Computed values

C₂NbSi in No. 160 | PET-OMat-S (machine-learned potential) | Voigt–Reuss–Hill shear modulus 81.03 GPa | E_VRH 211.9 GPa | second-order elastic constant C11 326.9 GPa | second-order elastic constant C12 108.2 GPa | second-order elastic constant C13 101.1 GPa | second-order elastic constant C33 383.3 GPa
indium gallium antimonide (In₂GaSb₃) in No. 44 | PBEsol | Voigt–Reuss–Hill shear modulus 23.44 GPa | E_VRH 59.98 GPa | polycrystalline Poisson's ratio ν (Hill average) 0.279 | empirically estimated Vickers hardness 3.540 GPa | longitudinal sound velocity vl (polycrystalline) 3.677 km s⁻¹ | vt (polycrystal) 2.035 km s⁻¹
MgTe in Fm-3m, started as P3121 | PBE+D3 | Voigt–Reuss–Hill shear modulus 34.06 GPa | E_VRH 83.37 GPa | energy relative to the rock-salt phase 2.00 meV per atom
MnAu intermetallic in No. 221 | CHGNet 0.3.0 (machine-learned potential) (remark: not the ground state) | Voigt–Reuss–Hill shear modulus 15.16 GPa | E_VRH 43.30 GPa | second-order elastic constant C11 107.6 GPa | second-order elastic constant C12 96.70 GPa | second-order elastic constant C44 29.23 GPa | polycrystalline Poisson's ratio ν (Hill average) 0.428
Ti₃W₉Al₄ intermetallic in No. 5 | MACE-MPA-0 (machine-learned potential) | Voigt–Reuss–Hill shear modulus 108.4 GPa | E_VRH 280.8 GPa
barium manganese hafnium oxide (BaMn₂HfO₆) in No. 146 | PET-OMat-S (machine-learned potential) | Voigt–Reuss–Hill shear modulus 53.92 GPa | E_VRH 139.1 GPa | second-order elastic constant C11 237.2 GPa | second-order elastic constant C12 89.89 GPa | second-order elastic constant C13 63.73 GPa | second-order elastic constant C33 132.7 GPa
yttrium scandium fluoride (YScF₆) in No. 164 | SevenNet-l3i5+D3(BJ) (machine-learned potential) | Voigt–Reuss–Hill shear modulus 43.00 GPa | E_VRH 112.1 GPa | second-order elastic constant C11 158.7 GPa | second-order elastic constant C12 67.14 GPa | second-order elastic constant C13 25.72 GPa | second-order elastic constant C33 321.5 GPa
HgSe₃Te₃Zn₅ in No. 156 | Stillinger-Weber (force field) | Voigt–Reuss–Hill shear modulus 26.22 GPa | E_VRH 69.75 GPa | second-order elastic constant C11 111.5 GPa | second-order elastic constant C12 55.56 GPa | second-order elastic constant C13 45.43 GPa | second-order elastic constant C33 101.7 GPa